We ran DFT-HSE06 on O on N's site in a stack of monoclinic HfO2(010) between TiN(001) electrodes (4.2 Å inside the electrode from interface 2, at a site bonded to 6 Ti, 9.4×10¹³ per cm²) (remark: one site in one model; only its sign was checked against measurements) and found that its electron Schottky barrier shift (positive if the effective work function rises) is 0.01 eV. We ran DFT-r2SCAN on Al on Hf's site in a stack of amorphous HfO2 between W(110) electrodes with 6.2 more O per nm² (3.1 angstrom from the electrode's outer atomic plane at interface no. 1, inside non-crystalline HfO2, bonding partners 7 O, 8.8×10¹³ per square centimetre) (remark: one site in one model; includes a wider rearrangement of the stack; only its sign was checked against measurements) and found that its electron Schottky barrier shift (positive if the effective work function rises) is 0.15 eV.